Relaxed structures from a DFT study of Ru at the coincidence interface of Mo(110) with N-terminated WC-type TaN(0001)

They can include metastable forms and reference structures, such as a clean host or a free molecule. Learned potentials proposed many of the starting structures, and made any amorphous part.

A periodic cell (Mo88N56RuTa42), relaxed in r2SCAN with the first 43 atoms held:
187
Lattice="0 7.7175 0 -13.6428 0 0 0.6107 1.8029 22.695" pbc="T T T"
Ta -2.503 2.002 19.205
Ta -5.38 2.527 19.199
Ta -0.578 4.255 19.222
Ta -3.467 4.739 19.202
Ta -6.343 5.292 19.223
Ta -1.54 6.986 19.209
Ta -4.421 7.488 19.194
Ta -7.311 8.058 19.226
Ta 0.396 9.234 19.241
Ta -8.296 3.112 19.259
Ta -11.268 3.704 19.316
Ta -9.288 5.874 19.284
Ta -12.262 6.477 19.276
Ta -10.272 8.638 19.3
N -6.949 1.996 20.497
N -7.91 4.771 20.52
N -5.987 6.945 20.514
N -8.869 7.511 20.513
N -9.873 2.564 20.58
N -13.005 3.226 20.629
N -2.207 3.646 20.614
N -5.044 4.138 20.58
N -0.305 5.943 20.621
N -3.147 6.373 20.606
N -12.034 8.201 20.637
N -1.248 8.647 20.626
N -4.09 9.1 20.596
N -10.993 5.407 20.696
Mo -2.553 1.939 22.058
Mo -5.4 2.187 22.071
Mo -0.736 4.326 22.074
Mo -3.5 4.634 22.053
Mo -12.505 6.724 22.143
Mo -1.613 6.983 22.061
Mo -4.436 7.294 22.051
Mo 0.211 9.377 22.099
Mo -10.798 1.793 22.237
Mo -8.129 2.03 22.219
Mo -9.119 4.539 22.16
Mo -6.352 4.677 22.176
Mo -9.86 7.12 22.222
Mo -7.203 7.239 22.205
Mo -11.783 4.179 22.285
Mo -2.379 1.402 1.631
Mo -7.857 1.483 1.627
Mo -5.096 1.483 1.611
Mo -3.278 4.011 1.611
Mo -6.013 4.058 1.609
Mo -1.461 6.506 1.642
Mo -6.922 6.632 1.629
Mo -4.192 6.611 1.604
Mo -11.494 3.925 1.75
Mo -0.558 3.906 1.68
Mo -8.784 4.028 1.658
Mo -12.417 6.467 1.735
Mo -9.68 6.578 1.74
Mo -13.321 1.314 1.757
Mo -10.589 1.391 1.764
Mo -9.652 2.687 3.948
Mo -6.937 2.747 3.876
Mo -4.217 2.749 3.861
Mo -1.498 2.728 3.91
Mo -13.318 5.27 3.942
Mo -10.569 5.258 3.949
Mo -7.84 5.293 3.901
Mo -5.127 5.33 3.877
Mo -2.405 5.305 3.886
Mo -8.746 7.846 3.938
Mo -6.034 7.901 3.876
Mo -3.307 7.883 3.872
Mo -0.588 7.854 3.927
Mo -12.406 2.69 3.972
Mo -11.488 7.832 3.974
Mo -5.13 1.425 6.08
Mo -2.395 1.454 6.104
Mo -6.041 3.98 6.082
Mo -3.302 4.024 6.101
Mo -9.675 6.534 6.143
Mo -6.96 6.56 6.139
Mo -4.221 6.584 6.096
Mo -1.493 6.6 6.129
Mo -13.324 1.441 6.165
Mo -10.57 1.393 6.172
Mo -7.84 1.395 6.153
Mo -11.495 3.986 6.167
Mo -8.751 3.969 6.152
Mo -0.591 4.027 6.154
Mo -12.411 6.571 6.167
Mo -4.205 2.758 8.275
Mo -7.858 5.161 8.346
Mo -5.134 5.264 8.309
Mo -3.288 7.964 8.317
Mo -9.672 2.619 8.363
Mo -6.973 2.569 8.37
Mo -12.365 2.706 8.409
Mo -1.478 2.827 8.393
Mo -10.544 5.24 8.381
Mo -13.284 5.32 8.412
Mo -2.399 5.405 8.37
Mo -11.487 7.815 8.396
Ru -8.813 7.757 8.4
Mo -6.03 7.766 8.372
Mo -0.569 7.934 8.409
Mo -10.258 1.031 10.61
Mo -13.171 1.434 10.629
Mo -2.434 1.801 10.606
Mo -5.344 2.548 10.629
Mo -8.334 3.244 10.643
Mo -11.237 3.766 10.631
Mo -0.486 4.116 10.619
Mo -3.409 4.567 10.625
Mo -6.346 5.376 10.641
Mo -9.286 6 10.639
Mo -12.207 6.457 10.63
Mo -1.457 6.806 10.611
Mo -4.361 7.396 10.627
Mo -7.348 8.168 10.628
N -4.108 1.401 12.009
N -2.129 3.588 12.031
N -5.102 4.203 12.037
N -3.113 6.336 12.017
N -6.09 7.002 12.044
N -1.154 8.566 12.041
N -7.059 2.061 12.053
N -9.951 2.638 12.054
N -12.851 3.115 12.059
N -8.024 4.844 12.069
N -10.911 5.382 12.058
N -0.181 5.836 12.056
N -8.99 7.603 12.066
N -11.882 8.11 12.058
Ta -2.48 1.97 13.44
Ta -5.413 2.553 13.447
Ta -3.457 4.727 13.443
Ta -1.501 6.938 13.448
Ta -4.434 7.497 13.441
Ta -13.194 1.457 13.464
Ta -8.337 3.15 13.471
Ta -11.249 3.693 13.476
Ta -0.525 4.196 13.457
Ta -6.39 5.331 13.458
Ta -9.309 5.911 13.476
Ta -12.221 6.436 13.471
Ta -7.365 8.103 13.46
Ta -10.28 8.664 13.471
N -4.106 1.442 14.879
N -7.036 2.022 14.905
N -9.959 2.586 14.929
N -12.869 3.119 14.916
N -2.152 3.646 14.885
N -5.083 4.206 14.888
N -8.012 4.787 14.919
N -10.929 5.339 14.93
N -0.201 5.866 14.905
N -3.129 6.4 14.88
N -6.059 6.973 14.895
N -8.987 7.548 14.924
N -11.898 8.089 14.923
N -1.176 8.614 14.892
Ta -2.482 2 16.323
Ta -5.407 2.551 16.325
Ta -0.532 4.219 16.343
Ta -3.456 4.752 16.321
Ta -6.383 5.313 16.339
Ta -1.507 6.967 16.331
Ta -4.431 7.508 16.319
Ta -7.359 8.075 16.348
Ta 0.441 1.47 16.356
Ta -8.334 3.121 16.365
Ta -11.255 3.682 16.387
Ta -9.309 5.882 16.378
Ta -12.228 6.436 16.373
Ta -10.283 8.642 16.382
N -4.1 1.439 17.747
N -3.131 6.404 17.75
N -7.023 2.005 17.766
N -9.96 2.575 17.825
N -12.884 3.143 17.805
N -2.162 3.658 17.76
N -5.073 4.196 17.754
N -8.003 4.769 17.788
N -10.94 5.337 17.837
N -0.216 5.89 17.786
N -6.044 6.955 17.755
N -8.983 7.527 17.802
N -11.913 8.102 17.817
N -1.19 8.633 17.77

A periodic cell (Mo88N56RuTa42), relaxed in r2SCAN with the first 43 atoms held:
187
Lattice="0 7.7175 0 -13.6428 0 0 0.6107 1.8029 22.695" pbc="T T T"
Ta -2.503 2.002 19.205
Ta -5.38 2.527 19.199
Ta -0.578 4.255 19.222
Ta -3.467 4.739 19.202
Ta -6.343 5.292 19.223
Ta -1.54 6.986 19.209
Ta -4.421 7.488 19.194
Ta -7.311 8.058 19.226
Ta 0.396 9.234 19.241
Ta -8.296 3.112 19.259
Ta -11.268 3.704 19.316
Ta -9.288 5.874 19.284
Ta -12.262 6.477 19.276
Ta -10.272 8.638 19.3
N -6.949 1.996 20.497
N -7.91 4.771 20.52
N -5.987 6.945 20.514
N -8.869 7.511 20.513
N -9.873 2.564 20.58
N -13.005 3.226 20.629
N -2.207 3.646 20.614
N -5.044 4.138 20.58
N -0.305 5.943 20.621
N -3.147 6.373 20.606
N -12.034 8.201 20.637
N -1.248 8.647 20.626
N -4.09 9.1 20.596
N -10.993 5.407 20.696
Mo -2.553 1.939 22.058
Mo -5.4 2.187 22.071
Mo -0.736 4.326 22.074
Mo -3.5 4.634 22.053
Mo -12.505 6.724 22.143
Mo -1.613 6.983 22.061
Mo -4.436 7.294 22.051
Mo 0.211 9.377 22.099
Mo -10.798 1.793 22.237
Mo -8.129 2.03 22.219
Mo -9.119 4.539 22.16
Mo -6.352 4.677 22.176
Mo -9.86 7.12 22.222
Mo -7.203 7.239 22.205
Mo -11.783 4.179 22.285
Mo -2.375 1.396 1.631
Mo -7.854 1.479 1.626
Mo -5.094 1.476 1.613
Mo -3.277 4.005 1.612
Mo -6.01 4.053 1.609
Mo -1.459 6.5 1.642
Mo -6.92 6.627 1.629
Mo -4.186 6.604 1.601
Mo -11.494 3.918 1.747
Mo -0.556 3.9 1.68
Mo -8.781 4.021 1.659
Mo -12.413 6.462 1.735
Mo -9.677 6.57 1.739
Mo -13.318 1.306 1.757
Mo -10.586 1.384 1.765
Mo -9.651 2.675 3.939
Mo -6.934 2.73 3.884
Mo -4.217 2.741 3.869
Mo -1.496 2.715 3.91
Mo -13.316 5.258 3.94
Mo -7.836 5.277 3.907
Mo -5.121 5.313 3.877
Mo -2.399 5.293 3.884
Mo -8.738 7.831 3.939
Mo -0.582 7.843 3.928
Mo -6.025 7.889 3.863
Mo -3.304 7.87 3.872
Mo -12.405 2.68 3.969
Mo -10.566 5.248 3.956
Mo -11.481 7.817 3.976
Mo -7.831 1.379 6.142
Mo -5.127 1.4 6.078
Mo -2.391 1.436 6.104
Mo -8.759 3.941 6.139
Mo -6.05 3.975 6.106
Mo -3.299 4.004 6.101
Mo -6.934 6.523 6.134
Mo -4.215 6.562 6.093
Mo -1.488 6.584 6.128
Mo -13.318 1.427 6.168
Mo -10.573 1.383 6.166
Mo -11.492 3.969 6.166
Mo -0.583 4.008 6.153
Mo -9.65 6.511 6.163
Mo -12.406 6.554 6.169
Mo -4.203 2.732 8.276
Mo -5.11 5.221 8.324
Mo -3.292 7.935 8.309
Mo -9.637 2.619 8.36
Mo -6.932 2.56 8.357
Mo -12.359 2.684 8.413
Mo -1.478 2.804 8.393
Ru -7.878 5.126 8.391
Mo -10.57 5.189 8.383
Mo -13.289 5.302 8.416
Mo -2.384 5.388 8.362
Mo -8.759 7.717 8.357
Mo -6.057 7.715 8.369
Mo -11.446 7.789 8.401
Mo -0.556 7.921 8.406
Mo -10.275 1.054 10.631
Mo -13.169 1.428 10.629
Mo -2.442 1.806 10.609
Mo -5.351 2.579 10.626
Mo -8.327 3.255 10.638
Mo -11.246 3.755 10.634
Mo -0.494 4.109 10.619
Mo -3.409 4.596 10.627
Mo -6.366 5.414 10.62
Mo -9.303 6.027 10.605
Mo -12.214 6.456 10.636
Mo -1.463 6.804 10.61
Mo -4.369 7.416 10.632
Mo -7.36 8.21 10.649
N -4.118 1.418 12.013
N -2.137 3.595 12.029
N -5.116 4.228 12.028
N -3.119 6.348 12.016
N -6.092 7.018 12.046
N -1.16 8.572 12.042
N -7.061 2.089 12.067
N -9.952 2.651 12.059
N -12.858 3.115 12.064
N -8.031 4.855 12.065
N -10.92 5.387 12.059
N -0.186 5.839 12.054
N -8.993 7.617 12.054
N -11.887 8.113 12.063
Ta -2.486 1.977 13.441
Ta -5.417 2.569 13.446
Ta -3.462 4.738 13.442
Ta -1.506 6.945 13.448
Ta -4.439 7.509 13.442
Ta -13.199 1.462 13.466
Ta -8.341 3.164 13.471
Ta -11.255 3.701 13.477
Ta -0.531 4.201 13.457
Ta -6.396 5.344 13.451
Ta -9.314 5.92 13.468
Ta -12.226 6.441 13.472
Ta -7.37 8.115 13.464
Ta -10.284 8.671 13.476
N -4.11 1.451 14.88
N -7.039 2.033 14.907
N -9.961 2.594 14.931
N -12.873 3.124 14.917
N -2.157 3.652 14.885
N -5.087 4.216 14.886
N -8.015 4.796 14.917
N -10.932 5.344 14.93
N -0.204 5.871 14.905
N -3.133 6.407 14.88
N -6.063 6.982 14.895
N -8.99 7.554 14.923
N -11.902 8.093 14.924
N -1.181 8.619 14.893
Ta -2.484 2.004 16.323
Ta -5.41 2.557 16.325
Ta -0.535 4.223 16.344
Ta -3.459 4.757 16.321
Ta -6.386 5.319 16.337
Ta -1.51 6.971 16.331
Ta -4.434 7.514 16.319
Ta -7.361 8.081 16.348
Ta 0.439 1.473 16.357
Ta -8.337 3.127 16.365
Ta -11.258 3.686 16.387
Ta -9.311 5.886 16.376
Ta -12.231 6.439 16.373
Ta -10.285 8.646 16.383
N -4.101 1.442 17.747
N -3.132 6.406 17.75
N -7.024 2.008 17.767
N -9.961 2.577 17.826
N -12.886 3.145 17.805
N -2.164 3.661 17.76
N -5.074 4.199 17.754
N -8.004 4.772 17.787
N -10.941 5.339 17.837
N -0.218 5.892 17.786
N -6.045 6.958 17.755
N -8.985 7.53 17.802
N -11.914 8.104 17.817
N -1.191 8.635 17.77

A periodic cell (Mo88N56RuTa42), relaxed in r2SCAN with the first 43 atoms held:
187
Lattice="0 7.7175 0 -13.6428 0 0 0.6107 1.8029 22.695" pbc="T T T"
Ta -2.503 2.002 19.205
Ta -5.38 2.527 19.199
Ta -0.578 4.255 19.222
Ta -3.467 4.739 19.202
Ta -6.343 5.292 19.223
Ta -1.54 6.986 19.209
Ta -4.421 7.488 19.194
Ta -7.311 8.058 19.226
Ta 0.396 9.234 19.241
Ta -8.296 3.112 19.259
Ta -11.268 3.704 19.316
Ta -9.288 5.874 19.284
Ta -12.262 6.477 19.276
Ta -10.272 8.638 19.3
N -6.949 1.996 20.497
N -7.91 4.771 20.52
N -5.987 6.945 20.514
N -8.869 7.511 20.513
N -9.873 2.564 20.58
N -13.005 3.226 20.629
N -2.207 3.646 20.614
N -5.044 4.138 20.58
N -0.305 5.943 20.621
N -3.147 6.373 20.606
N -12.034 8.201 20.637
N -1.248 8.647 20.626
N -4.09 9.1 20.596
N -10.993 5.407 20.696
Mo -2.553 1.939 22.058
Mo -5.4 2.187 22.071
Mo -0.736 4.326 22.074
Mo -3.5 4.634 22.053
Mo -12.505 6.724 22.143
Mo -1.613 6.983 22.061
Mo -4.436 7.294 22.051
Mo 0.211 9.377 22.099
Mo -10.798 1.793 22.237
Mo -8.129 2.03 22.219
Mo -9.119 4.539 22.16
Mo -6.352 4.677 22.176
Mo -9.86 7.12 22.222
Mo -7.203 7.239 22.205
Mo -11.783 4.179 22.285
Mo -2.381 1.408 1.632
Mo -7.859 1.488 1.626
Mo -5.102 1.49 1.613
Mo -3.281 4.017 1.611
Mo -6.014 4.064 1.607
Mo -1.464 6.513 1.642
Mo -6.925 6.638 1.629
Mo -4.194 6.618 1.604
Mo -11.499 3.933 1.748
Mo -0.562 3.915 1.679
Mo -8.787 4.032 1.659
Mo -12.418 6.474 1.738
Mo -9.682 6.587 1.737
Mo -13.326 1.321 1.756
Mo -10.593 1.399 1.764
Mo -9.66 2.702 3.946
Mo -1.503 2.74 3.908
Mo -6.946 2.759 3.887
Mo -4.22 2.763 3.86
Mo -13.32 5.281 3.946
Mo -7.843 5.312 3.892
Mo -5.126 5.341 3.869
Mo -2.407 5.321 3.887
Mo -8.751 7.863 3.932
Mo -6.042 7.919 3.88
Mo -3.315 7.898 3.875
Mo -0.592 7.867 3.93
Mo -12.415 2.707 3.97
Mo -10.571 5.271 3.957
Mo -11.493 7.842 3.965
Mo -5.14 1.451 6.09
Mo -2.402 1.474 6.105
Mo -6.044 4.006 6.08
Mo -3.305 4.045 6.096
Mo -6.951 6.566 6.11
Mo -4.223 6.607 6.094
Mo -1.502 6.623 6.133
Mo -10.596 1.417 6.15
Mo -7.874 1.432 6.165
Mo -13.329 1.46 6.165
Mo -11.492 3.998 6.172
Mo -8.754 3.991 6.156
Mo -0.597 4.045 6.154
Mo -12.418 6.591 6.166
Mo -9.671 6.565 6.155
Mo -4.196 2.801 8.278
Mo -7.897 5.158 8.35
Mo -5.136 5.294 8.295
Mo -6.06 7.813 8.35
Mo -3.309 7.991 8.332
Mo -6.952 2.626 8.393
Mo -12.407 2.731 8.406
Ru -9.741 2.676 8.402
Mo -1.491 2.845 8.396
Mo -10.588 5.245 8.371
Mo -13.29 5.345 8.409
Mo -2.4 5.435 8.374
Mo -8.777 7.771 8.355
Mo -11.453 7.867 8.396
Mo -0.566 7.954 8.407
Mo -10.241 1.013 10.64
Mo -13.163 1.438 10.624
Mo -2.425 1.799 10.606
Mo -5.327 2.518 10.623
Mo -8.314 3.195 10.63
Mo -11.216 3.743 10.613
Mo -0.487 4.124 10.62
Mo -3.4 4.557 10.621
Mo -6.34 5.352 10.638
Mo -9.3 5.987 10.637
Mo -12.198 6.471 10.63
Mo -1.448 6.811 10.611
Mo -4.362 7.352 10.631
Mo -7.323 8.141 10.655
N -4.098 1.379 12.007
N -2.121 3.58 12.03
N -5.094 4.184 12.028
N -3.101 6.325 12.021
N -1.147 8.561 12.045
N -7.057 2.046 12.057
N -9.947 2.625 12.066
N -12.844 3.112 12.055
N -8.021 4.815 12.056
N -10.909 5.37 12.053
N -0.173 5.835 12.052
N -6.076 6.976 12.056
N -8.983 7.591 12.067
N -11.87 8.107 12.056
Ta -2.474 1.961 13.44
Ta -5.406 2.54 13.446
Ta -3.451 4.717 13.441
Ta -1.494 6.933 13.448
Ta -4.427 7.483 13.444
Ta -13.188 1.452 13.463
Ta -8.332 3.138 13.469
Ta -11.245 3.685 13.471
Ta -0.518 4.19 13.455
Ta -6.385 5.314 13.457
Ta -9.303 5.897 13.475
Ta -12.215 6.428 13.47
Ta -7.358 8.088 13.469
Ta -10.274 8.655 13.478
N -4.101 1.435 14.879
N -7.031 2.013 14.906
N -9.955 2.58 14.931
N -12.865 3.114 14.915
N -2.147 3.64 14.884
N -5.078 4.197 14.886
N -8.007 4.777 14.918
N -10.925 5.331 14.929
N -0.195 5.86 14.904
N -3.123 6.392 14.881
N -6.054 6.962 14.897
N -8.982 7.538 14.926
N -11.895 8.083 14.924
N -1.172 8.608 14.892
Ta -2.478 1.995 16.323
Ta -5.404 2.545 16.325
Ta -0.529 4.215 16.343
Ta -3.453 4.747 16.321
Ta -6.38 5.306 16.339
Ta -1.504 6.963 16.331
Ta -4.428 7.502 16.32
Ta -7.356 8.069 16.349
Ta -13.199 1.466 16.356
Ta -8.332 3.115 16.365
Ta -11.252 3.677 16.386
Ta -9.306 5.876 16.377
Ta -12.225 6.431 16.373
Ta -10.28 8.637 16.383
N -4.098 1.436 17.747
N -3.129 6.401 17.75
N -7.021 2.002 17.766
N -9.958 2.572 17.825
N -12.882 3.141 17.805
N -2.161 3.656 17.76
N -5.071 4.193 17.754
N -8.001 4.765 17.788
N -10.939 5.334 17.836
N -0.214 5.888 17.786
N -6.042 6.952 17.756
N -8.982 7.524 17.802
N -11.912 8.1 17.817
N -1.188 8.631 17.77

A periodic cell (Mo88N56RuTa42), relaxed in r2SCAN with the first 43 atoms held:
187
Lattice="0 7.7175 0 -13.6428 0 0 0.6107 1.8029 22.695" pbc="T T T"
Ta -2.503 2.002 19.205
Ta -5.38 2.527 19.199
Ta -0.578 4.255 19.222
Ta -3.467 4.739 19.202
Ta -6.343 5.292 19.223
Ta -1.54 6.986 19.209
Ta -4.421 7.488 19.194
Ta -7.311 8.058 19.226
Ta 0.396 9.234 19.241
Ta -8.296 3.112 19.259
Ta -11.268 3.704 19.316
Ta -9.288 5.874 19.284
Ta -12.262 6.477 19.276
Ta -10.272 8.638 19.3
N -6.949 1.996 20.497
N -7.91 4.771 20.52
N -5.987 6.945 20.514
N -8.869 7.511 20.513
N -9.873 2.564 20.58
N -13.005 3.226 20.629
N -2.207 3.646 20.614
N -5.044 4.138 20.58
N -0.305 5.943 20.621
N -3.147 6.373 20.606
N -12.034 8.201 20.637
N -1.248 8.647 20.626
N -4.09 9.1 20.596
N -10.993 5.407 20.696
Mo -2.553 1.939 22.058
Mo -5.4 2.187 22.071
Mo -0.736 4.326 22.074
Mo -3.5 4.634 22.053
Mo -12.505 6.724 22.143
Mo -1.613 6.983 22.061
Mo -4.436 7.294 22.051
Mo 0.211 9.377 22.099
Mo -10.798 1.793 22.237
Mo -8.129 2.03 22.219
Mo -9.119 4.539 22.16
Mo -6.352 4.677 22.176
Mo -9.86 7.12 22.222
Mo -7.203 7.239 22.205
Mo -11.783 4.179 22.285
Mo -2.373 1.388 1.631
Mo -7.851 1.471 1.626
Mo -5.091 1.47 1.613
Mo -6.008 4.046 1.61
Mo -3.27 3.997 1.607
Mo -1.455 6.492 1.642
Mo -6.915 6.621 1.628
Mo -4.184 6.596 1.604
Mo -11.489 3.913 1.747
Mo -0.554 3.893 1.681
Mo -8.779 4.013 1.659
Mo -12.41 6.454 1.735
Mo -9.674 6.563 1.74
Mo -13.316 1.298 1.757
Mo -10.586 1.375 1.764
Mo -9.646 2.662 3.946
Mo -6.93 2.711 3.89
Mo -4.211 2.721 3.869
Mo -1.491 2.701 3.908
Mo -13.308 5.244 3.939
Mo -7.827 5.259 3.908
Mo -5.11 5.297 3.863
Mo -2.395 5.276 3.882
Mo -8.736 7.817 3.93
Mo -0.579 7.827 3.927
Mo -6.023 7.87 3.871
Mo -3.302 7.858 3.877
Mo -12.403 2.667 3.967
Mo -10.559 5.232 3.958
Mo -11.478 7.805 3.973
Mo -7.837 1.348 6.133
Mo -5.13 1.388 6.094
Mo -2.382 1.411 6.1
Mo -6.031 3.933 6.106
Mo -3.295 3.978 6.106
Mo -6.917 6.506 6.122
Mo -4.212 6.531 6.086
Mo -1.479 6.559 6.123
Mo -13.309 1.405 6.167
Mo -10.57 1.365 6.163
Mo -11.484 3.949 6.168
Mo -8.734 3.916 6.154
Mo -0.578 3.99 6.152
Mo -12.4 6.538 6.172
Mo -9.649 6.499 6.156
Mo -4.18 2.682 8.28
Mo -7.844 5.104 8.35
Mo -5.138 5.155 8.343
Mo -8.731 7.718 8.343
Mo -3.282 7.894 8.295
Ru -6.941 2.502 8.395
Mo -9.653 2.566 8.366
Mo -12.365 2.665 8.417
Mo -1.465 2.784 8.389
Mo -10.531 5.159 8.388
Mo -13.274 5.286 8.413
Mo -2.383 5.357 8.356
Mo -6.009 7.681 8.366
Mo -11.439 7.765 8.405
Mo -0.555 7.899 8.407
Mo -10.284 1.045 10.636
Mo -13.174 1.42 10.629
Mo -2.451 1.826 10.616
Mo -5.374 2.641 10.607
Mo -8.347 3.296 10.601
Mo -11.253 3.753 10.639
Mo -0.5 4.106 10.619
Mo -3.414 4.606 10.63
Mo -6.379 5.453 10.649
Mo -9.318 6.047 10.632
Mo -12.213 6.453 10.638
Mo -1.468 6.804 10.607
Mo -4.369 7.471 10.624
Mo -7.366 8.219 10.639
N -4.136 1.449 12.009
N -2.142 3.603 12.028
N -5.12 4.253 12.036
N -3.131 6.366 12.011
N -1.167 8.579 12.039
N -7.069 2.102 12.062
N -9.958 2.659 12.059
N -12.864 3.117 12.062
N -8.036 4.873 12.053
N -10.925 5.39 12.064
N -0.192 5.844 12.053
N -6.098 7.047 12.061
N -8.996 7.632 12.06
N -11.894 8.113 12.069
Ta -2.492 1.988 13.441
Ta -5.425 2.585 13.44
Ta -3.467 4.751 13.442
Ta -1.514 6.952 13.446
Ta -4.445 7.526 13.44
Ta -13.206 1.467 13.466
Ta -8.347 3.174 13.461
Ta -11.26 3.706 13.479
Ta -0.536 4.207 13.458
Ta -6.402 5.36 13.458
Ta -9.319 5.93 13.475
Ta -12.232 6.446 13.474
Ta -7.374 8.131 13.463
Ta -10.29 8.682 13.478
N -4.115 1.462 14.88
N -7.043 2.043 14.905
N -9.965 2.601 14.93
N -12.877 3.129 14.917
N -2.161 3.659 14.885
N -5.091 4.226 14.887
N -8.019 4.804 14.916
N -10.936 5.349 14.932
N -0.209 5.876 14.905
N -3.137 6.416 14.88
N -6.066 6.994 14.897
N -8.993 7.563 14.925
N -11.906 8.098 14.925
N -1.185 8.625 14.892
Ta -2.488 2.009 16.323
Ta -5.412 2.564 16.324
Ta -0.538 4.227 16.344
Ta -3.462 4.763 16.32
Ta -6.388 5.325 16.339
Ta -1.513 6.976 16.331
Ta -4.436 7.52 16.319
Ta -7.364 8.088 16.348
Ta 0.436 1.477 16.357
Ta -8.339 3.133 16.363
Ta -11.26 3.69 16.388
Ta -9.314 5.892 16.377
Ta -12.234 6.443 16.374
Ta -10.288 8.651 16.383
N -4.102 1.445 17.747
N -3.133 6.409 17.75
N -7.026 2.012 17.766
N -9.962 2.58 17.826
N -12.887 3.147 17.805
N -2.166 3.663 17.76
N -5.075 4.202 17.754
N -8.005 4.775 17.788
N -10.943 5.341 17.837
N -0.219 5.894 17.786
N -6.046 6.962 17.756
N -8.986 7.533 17.802
N -11.916 8.106 17.817
N -1.193 8.637 17.77
